Computed values

crystal	symmetry	system	theory	remark	result
Ba3AlHO4	I4/mcm	(112) surface	HSE06, as a correction to r2SCAN+rVV10	about 2.1 eV more on a face of like energy	ionisation energy by HSE06 3.43 eV; electron affinity by HSE06 -1.67 eV
Mg<sub>2</sub>Pt<sub>2</sub>Ru<sub>3</sub>IrO<sub>16</sub>	Imm2	-	DFT-r2SCAN	-	bulk modulus 222 GPa